## In3Pd2 (space group P-3m1, No. 164), uniaxially strained by +2% along [11-20], zero transverse strain
DFT (PBEsol) results
remark: doubtful: the k-mesh, or the interpolation on it, may be too coarse; without LO-TO splitting
highest-frequency Γ mode without LO–TO splitting: 176 1/cm

## Rb2MgC2O6 (space group R-3m)
DFT (PBEsol) results
remark: without LO-TO splitting
highest-frequency Γ mode without LO–TO splitting: 1418 1/cm

## La2CaGeN (space group P4/mmm, No. 123)
LDA+SOC results
density of electronic states g(E) within roughly 0.2 eV on either side of the Fermi level: 0.480 states/eV per atom

## Al3In5P8 (space group R3m, No. 160)
HSE06 hybrid DFT results
calculated direct gap E_g,dir: 1.943 eV

## ZnRb2I3Cl (space group Immm, No. 71)
HSE06 hybrid DFT results
calculated energy gap: 2.6 eV

## TaNbAu10 (space group C2/m)
HSE06 hybrid DFT results
density of electronic states g(E) within roughly 0.4 eV on either side of the Fermi level: 0.504 states/eV per atom

## GaB2P3 (space group P3m1, No. 156), at 8 gigapascals
SevenNet-0 (machine-learned potential) results
volume: 13 Å3/atom

## BiSrCaAsO6 (space group R3, No. 146)
PET-MAD-S 1.6 (machine-learned potential) results
Voigt–Reuss–Hill shear modulus: 55.38 GPa
Young's modulus E in the Hill approximation: 146.1 GPa
elastic constant C11: 240.4 GPa
elastic constant C12: 109.3 GPa
elastic constant C13: 80.53 GPa
elastic constant C33: 202.7 GPa

## Mg3BN3 (space group P63/mmc), +3% uniaxial strain along [1-100]
r2SCAN meta-GGA results
low-frequency dielectric constant: 9

## Pb2GeO4 (space group P1, No. 1)
vdW-DF3-opt1 results
volume: 16 Å3/atom

## NbPd2Cu (space group P4/mmm)
DFT (PBEsol) results
density of electronic states g(E) within roughly 0.2 eV on either side of the Fermi level: 1.724 states/eV per atom
mean Fermi speed: 2.046 10⁵ m/s
spin polarization around the Fermi energy: 6.79 %
largest on-site spin moment: 0.387 μ_B

## FrGe2F5 (space group I4/mmm, No. 139)
r2SCAN meta-GGA results
lowest ω_opt(Γ) (< 0 if imaginary): -338.5 1/cm
mean electronic dielectric constant ε_∞: 3.523
direction-averaged n(0): 1.877
n_e − n_o: -0.189

## WCuNi2 (space group I-4m2)
MACE-MPA-0 (machine-learned potential) results
bulk elastic modulus: 228 GPa

## BaSr2NiS4 (space group C2/c)
r2SCAN50 results
remark: not the ground state
largest on-site spin moment: 1.817 μ_B

## MoVSe2Te2 (space group P-6m2, No. 187)
rVV10+SOC results
calculated energy gap: 0.0 eV

## IrCsTe2 (space group P63/mmc, No. 194)
DFT-LDA results
average electron effective mass: 0.22 m₀

## PdMg2 (space group I4/mmm, No. 139)
r2SCAN meta-GGA results
ρλ perpendicular to the c-axis: 9.322 10⁻¹⁶ Ω m²
product of resistivity and electron mean free path along the c direction: 11.42 10⁻¹⁶ Ω m²

## NbVGe4 (space group C2/m, No. 12)
r2SCAN+SOC results
density of electronic states g(E) within roughly 0.2 eV on either side of the Fermi level: 0.358 states/eV per atom

## CaSrCl2Br2 (space group P-1, No. 2)
r2SCAN meta-GGA results
length of lattice vector a: 7.304 Å
unit cell dimension b: 7.324 Å
unit cell dimension c: 7.906 Å
crystallographic density D_x: 3.240 g/cc
avg. NN distance r_NN: 2.867 Å

## LaBaTe2 (space group C2/m, No. 12)
r2SCAN meta-GGA results
volume: 38 Å3/atom

## In4AsP3 (space group Pm-3m, No. 221), uniaxially strained by -2% along [110]
GFN1-xTB (tight binding) results
remark: without LO-TO splitting
highest-frequency Γ mode without LO–TO splitting: 281 1/cm

## SrMg2O3 (space group P-3m1, No. 164)
mBEEF results
calculated energy gap: 4.0 eV

## NiPtIr2 (space group I-4m2, No. 119), under biaxial strain of -0.75% in the (001) plane
AM05 results
volume: 13 Å3/atom

## Zn3Hg2S3Te2 (space group Cm, No. 8)
HSE06 hybrid DFT results
crystallographic density D_x: 6.190 g/cc
avg. NN distance r_NN: 2.457 Å
length of lattice vector a: 13.77 Å
unit cell dimension b: 4.162 Å
unit cell dimension c: 10.21 Å
β angle of the conventional unit cell: 119.5 deg

## AlIn3N2SbP (space group Cm, No. 8)
optPBE-vdW results
density of electronic states g(E) within roughly 0.2 eV on either side of the Fermi level: 0.127 states/eV per atom

## Sr2Ba2AsSbBr2 (space group P2/m, No. 10)
r2SCAN+D4 results
remark: doubtful
hole effective mass (harmonic mean over directions): 0.695 m₀

## Ti2SiC (space group P4/mmm), +0.5% uniaxial strain along [100]
DFT (PBEsol) results
remark: without LO-TO splitting
highest-frequency Γ mode without LO–TO splitting: 548 1/cm

## Zn2HgSeTe2 (space group Imm2, No. 44), uniaxially strained by +0.5% along [010]
PET-MAD-S 1.6+D3(BJ) (machine-learned potential) results
energy relative to the unstrained structure: 0.123 meV per atom
uniaxial stress (+ tensile, − compressive): 0.285 GPa

## double perovskite NbAlSr2O6, under biaxial strain of +1% in the (001) plane
HSE06 hybrid DFT results
calculated direct gap E_g,dir: 4.536 eV
energy relative to the unstrained structure: 2.246 meV per atom
average in-plane stress (tensile positive): 3.264 GPa

## AsAt3 (space group R-3, No. 148), at 6 gigapascals
DFT-LDA results
lowest ω_opt(Γ) (< 0 if imaginary): 42.52 1/cm

## In2AlGaP3As (space group Cm), -0.5% biaxial strain in the (010) plane
DD-r2SCANH results
calculated energy gap: 1.9 eV

## 2H-SnS2 (space group P-3m1)
PBEsol+D3(BJ) results
calculated direct gap E_g,dir: 1.817 eV
lab value: smallest direct gap 2.88 eV (CdI2 type, single crystal, forbidden direct transitions, optical absorption)